First-principles data

Formula & Space group & Case & Method & Remark & Net magnetic moment [μB per atom] \\
\hline
tetragonal MnPt$_4$ & I4/m & - & mBEEF & - & 0.93 \\
rhombohedral InO$_2$V & R$\bar{3}$m & - & HSE03 & - & 0.50 \\
Gd3GaO & Pm-3m & - & PBEsol & not the ground state & 4.22 \\
trigonal SSeV & P3m1 & - & rVV10 & - & 0.29 \\
Co2Si & Fm-3m & - & HSE06 & doubtful & 0.40 \\
rhombohedral CoF$_6$Ga & R$\bar{3}$ & - & r²SCAN & - & 0.50 \\
tetragonal gadolinium fluorosulfide (GdSF) & P4/nmm & - & r2SCAN+SOC & - & 2.33 \\
tetragonal Br$_2$Cs$_2$I$_4$MnSr & I4/mmm & - & HSE06 & - & 0.50 \\
monoclinic I$_6$Pb$_2$V & C2/m & - & LDA+U & - & 0.33 \\
trigonal Bi$_2$CaMn$_2$ & P$\bar{3}$m1 & - & PBEsol & not the ground state & 1.68 \\
tetragonal Fe$_7$Ga & I4/mmm & -1.5% biaxial strain in the (110) plane & r2SCAN+rVV10 & - & 2.21 \\
cubic MnNiTaTi & F$\bar{4}$3m & on the lattice of TiTaMnIr & AM05 & - & 0.00 \\
trigonal BaCl$_6$NiZn & P312 & - & r²SCAN & - & 0.22 \\
trigonal C$_5$CrSi$_3$Ti & P3m1 & - & LDA & - & 0.20 \\
cubic Cu4PdEr & F-43m, no. 216 & - & mBEEF & - & 0.44 \\
AgCrO2 & Cmcm & - & DD-r2SCANH & - & 0.00 \\